First-principles data

- 4H-SiC (P63mc), interstitial Ni, 4H polytype, charge +1, 1 unpaired electron: r²SCAN (remark: rough, as its electronic state depends on the k-points) distance from Ni to Si (the nearest Si) 2.22 Å, stretching force constant between Ni and Si (the nearest Si) 6.8 eV/Å², distance from Ni to Si (the 2nd nearest Si) 2.23 Å, stretching force constant between Ni and Si (the 2nd nearest Si) 7.4 eV/Å², distance from Ni to Si (the 3rd nearest Si) 2.23 Å, stretching force constant between Ni and Si (the 3rd nearest Si) 6.3 eV/Å²